crystal & symmetry & system & lab value & functional & remark & result \\
\hline
Hf$_{6}$N$_{2}$O & P$\bar{3}$1m, no. 162 & $\mathrm{P_{N}}$, 1 in 6 & - & HSE06 & - & density of states within about 0.4 eV of the Fermi level 0.457 states/eV per atom \\
RhIr$_{2}$ & P$\bar{3}$m1, no. 164 & (0001) facet, 19.8 Å film & - & TM & doubtful: it includes the strain energy of another functional's geometry & surface energy 2.90 J/m2 \\
ilmenite-type NbLiO$_{3}$ & R$\bar{3}$, no. 148 & $\mathrm{B_{Li}}$, 25% B & undoped NbLiO3 (R3c): band gap = 4.19 eV (ultraviolet reflectivity) & optB88-vdW & doubtful: the cells may differ in a second way, such as a distortion that only some of them made, so their differences needn't come from the stated change & calculated widest gap near the Fermi level 2.232 eV; calculated gap between filled and empty levels 0.836 eV \\
LuLi$_{2}$KSb$_{2}$ & P$\bar{3}$m1, no. 164 & (11$\bar{2}$0) facet, 6.9 Å film & - & rMS-RPBEl & - & ionization energy 3.55 eV \\
GaIn$_{5}$P$_{6}$ & C2, no. 5 & $\mathrm{V_{P}}^{0}$ (site 1 of 3), 36-atom cell & - & r2SCAN & doubtful: the moment doesn't fit the electron count, so bands are partly filled on this k-mesh & calculated widest gap near the Fermi level 0.436 eV; calculated gap between filled and empty levels 0.000 eV \\
MgLa2SiO6 & I4/m & (100) surface, 5.4 Å film & - & HSE06 & - & surface energy 1.04 J/m2 \\
Co$_{2}$La$_{2}$Si & R$\bar{3}$m, no. 166 & $\mathrm{V_{Si}}^{0}$, 35-atom cell & - & PBEsol & - & density of states within about 0.4 eV of the Fermi level 1.065 states/eV per atom \\
AlGa$_{4}$P$_{3}$Sb$_{2}$ & Cm, no. 8 & (010) facet, 8.1 Å film & - & LDA & doubtful: it includes the strain energy of another functional's geometry & surface energy 0.77 J/m2 \\